When Rb2NaYbF6 (space group Fm-3m) is calculated with DFT-PBEsol, the volume is 17 Å³/atom.
We ran DFT-r2SCAN on ZnAlPSe (space group Pmc2_1) and found that its volume is 22 Å³/atom.
When LiYZn2Si2 (space group P-3m1) is calculated with DFT-r2SCAN, the shear modulus is 55.7 GPa and the Young's modulus is 135 GPa.
When B1 CaSe is calculated with r²SCAN+rVV10, the density is 3.83 g/cm³ and the cohesive energy is 4.79 eV/atom. In experiments on it, the density is 3.8 g/cm³ and the cohesive energy is 191 kcal/mol (298 K).
We ran DFT-PBE on KAlO2 (space group Pna21) and found that its net magnetic moment is 0.0 μB/atom.
When Li4NiFe3O8 (space group C2/m) is calculated with DFT-r2SCAN, the formation energy is -1.8 eV/atom.
We ran DFT-r2SCAN on Th2RhAgPb2 (space group P6_3mc) and found that its formation energy is -0.6 eV/atom.
When In2MoO4 (space group C2/c) is calculated with DFT-PBE, the net magnetic moment is 0.0 μB/atom.
When CuGaGe2N4 (space group Pc) is calculated with DFT-r2SCAN, the density is 6.22 g/cm³, the energy above competing phases is 65 meV/atom and the cohesive energy is 4.40 eV/atom.
When ThPtGe (space group P63/mmc) is calculated with DFT-r2SCAN, the volume is 22 Å³/atom.
We ran DFT-r2SCAN on GdB9 (space group P-3m1) and found that its computed band gap is 0.0 eV.
We ran r²SCAN+rVV10 on Bi2Ta3Te5 (space group I-43m) and found that its formation energy is -0.3 eV/atom.